DFT results

compound & symmetry & theory & result \\
\hline
SrLuZn$_2$Ga$_2$ & P$\bar{3}$m1, trigonal & PBEsol & single-crystal elastic constant C33 82.97 GPa; single-crystal elastic constant C44 34.00 GPa; intraband plasma frequency ω$_p$ (isotropic average) 4.319 eV; ab-plane unscreened plasma frequency 4.702 eV; intraband plasma energy for polarisation parallel to the c axis 3.425 eV; product of resistivity and electron mean free path, averaged over directions 16.99 10⁻¹⁶ Ω m² \\
Hf$_2$RhAl$_3$ & R$\bar{3}$m, rhombohedral & PBEsol & single-crystal elastic constant C33 285.6 GPa; single-crystal elastic constant C44 92.76 GPa; intraband plasma frequency ω$_p$ (isotropic average) 3.794 eV; ab-plane unscreened plasma frequency 3.406 eV; intraband plasma energy for polarisation parallel to the c axis 4.470 eV; product of resistivity and electron mean free path, averaged over directions 13.41 10⁻¹⁶ Ω m² \\
BaMg$_2$Ag$_2$ & I4/mmm, tetragonal & PBEsol & single-crystal elastic constant C33 60.65 GPa; single-crystal elastic constant C44 18.63 GPa; isotropic Poisson ratio (VRH) 0.336; longitudinal wave velocity of the polycrystalline aggregate 3.411 km/s; transverse sound velocity v$_t$ of the polycrystalline aggregate 1.696 km/s; elastic Debye temperature θ$_D$ 192.3 K \\
ordered Sc$_{0.125}$Ga$_{0.75}$Al$_{0.125}$N & P$\bar{4}$2m, tetragonal & PBEsol & single-crystal elastic constant C33 252.8 GPa; single-crystal elastic constant C44 121.2 GPa; isotropic Poisson ratio (VRH) 0.293; longitudinal wave velocity of the polycrystalline aggregate 7.447 km/s; transverse sound velocity v$_t$ of the polycrystalline aggregate 4.031 km/s; elastic Debye temperature θ$_D$ 591.7 K \\